Compound; Space group; Theory; N(E) within ~0.4 eV of E_F [states/eV per atom]
ScPt2Zn; I4/mmm; hybrid DFT (HSE06); 0.251